{"formula": "Cd6MgSe6Te", "sg": "No. 160", "xc": "PET-OMat-S+D3(BJ) (machine-learned potential)", "bulk modulus [GPa]": 48}
{"formula": "YCuPdIn", "sg": "F-43m", "xc": "HSE06", "bulk modulus [GPa]": 96}
{"formula": "MgCdSi2S6", "sg": "R3", "xc": "GGA-PBEsol", "bulk modulus [GPa]": 85}
{"formula": "Ga5P4As", "sg": "No. 119", "xc": "LDA", "bulk modulus [GPa]": 86}
{"formula": "lutetium scandium indium nitride LuSc2In2N5", "sg": "No. 44", "xc": "PET-OMat-S (machine-learned potential)", "bulk modulus [GPa]": 178}
{"formula": "palladium platinum sulfide PdPtS2", "sg": "No. 98", "xc": "GGA-PBEsol", "bulk modulus [GPa]": 130}
{"formula": "As2SO6", "sg": "No. 15", "xc": "GGA-PBEsol", "bulk modulus [GPa]": 17}
{"formula": "NaAlI4", "sg": "I-4", "xc": "PET-OMat-S (machine-learned potential)", "bulk modulus [GPa]": 3}
{"formula": "Pb7STe6", "sg": "No. 166", "xc": "MACE-MPA-0 (machine-learned potential)", "bulk modulus [GPa]": 39}
{"formula": "Pd2Au2Zn", "sg": "I4/mmm", "xc": "PET-OMat-S (machine-learned potential)", "bulk modulus [GPa]": 141}
{"formula": "SnPbBe2SeTe3", "sg": "Pm", "xc": "GGA-PBEsol", "bulk modulus [GPa]": 39}
{"formula": "intermetallic Cd3Y6Al2In", "sg": "No. 71", "xc": "GGA-PBEsol", "bulk modulus [GPa]": 66}